First-principles data

Formula, Symmetry, System, Theory, Remark, Density of states within about 0.4 eV of the Fermi level [states/eV per atom]
Ca2Ag, I4/mmm, "Au incorporated on the Ag sublattice (Au_Ag), substitution level 1/9", rMS-RPBEl, -, 0.797
Ti3TaMo8, Immm, "Cr incorporated on the Mo sublattice (Cr_Mo) (next to 9 Mo, 2 Ta and 3 Ti), substitution level 1/24", BEEF-vdW, -, 0.791
Sr9In3O2, P-3m1, "neutral In vacancy (site 1 of 2), 28-atom cell", PBEsol, -, 0.728
rock-salt InP, Fm-3m, "Sn substituting for P, 1 in 27", HSEsol, doubtful, 0.326